Computed values

Within r2SCAN+rVV10, RuTaSb in F-43m is found to have a ΔE<sub>f</sub> of -0.5 eV atom⁻¹. Within r2SCAN+rVV10, ZnNa<sub>2</sub>GeS<sub>4</sub> in I-4 is found to have a ΔE<sub>f</sub> of -1.0 eV atom⁻¹. Within r2SCANh, MoSn<sub>11</sub>Sr<sub>4</sub>O<sub>16</sub> in P1 is found to have a ΔE<sub>f</sub> of -1.7 eV atom⁻¹. Experimentally, PrSi2 (phase not stated) has a formation enthalpy of -184.5 kJ/mol. Within r²SCAN, PrSi<sub>2</sub> in I4<sub>1</sub>/amd is found to have a ΔE<sub>f</sub> of -0.6 eV atom⁻¹. Within r²SCAN, Mg<sub>12</sub>Ca in I4/mmm is found to have a ΔE<sub>f</sub> of 0.0 eV atom⁻¹. Within r2SCAN+rVV10, GaTmTe<sub>2</sub> in R-3m is found to have a ΔE<sub>f</sub> of -1.0 eV atom⁻¹. Within r²SCAN, Zn<sub>2</sub>CdMg<sub>2</sub>S<sub>5</sub> in P1 is found to have a ΔE<sub>f</sub> of -1.2 eV atom⁻¹. Cs<sub>3</sub>SrCu<sub>4</sub>S<sub>8</sub>O<sub>32</sub> in P1 was studied in r2SCAN+U, where its ΔE<sub>f</sub> equals -1.6 eV atom⁻¹. Within r²SCAN, InNi<sub>2</sub>Sm<sub>2</sub> in Cmmm is found to have a ΔE<sub>f</sub> of -0.5 eV atom⁻¹. Ba2MgB6O12 in R-3 was studied in r²SCAN, where its ΔE<sub>f</sub> equals -2.9 eV atom⁻¹. Al<sub>3</sub>CuSc<sub>3</sub>Ge<sub>2</sub> in P-62m was studied in r2SCAN+rVV10, where its ΔE<sub>f</sub> equals -0.7 eV atom⁻¹. Bi<sub>6</sub>Ga<sub>2</sub>Ca<sub>5</sub> in Pbam was studied in r2SCAN+rVV10, where its ΔE<sub>f</sub> equals -0.8 eV atom⁻¹. Within r²SCAN, Gd<sub>2</sub>O<sub>5</sub>C in Cmcm is found to have a ΔE<sub>f</sub> of -3.0 eV atom⁻¹. Within r2SCAN+rVV10, NiSbS<sub>3</sub> in C2/m is found to have a ΔE<sub>f</sub> of -0.2 eV atom⁻¹. Within r2SCAN+rVV10, Na7Al2Sb5 in P21/m is found to have a ΔE<sub>f</sub> of -0.5 eV atom⁻¹. Ag<sub>4</sub>SiO<sub>4</sub> in P4<sub>2</sub>/n was studied in r²SCAN, where its ΔE<sub>f</sub> equals -1.1 eV atom⁻¹.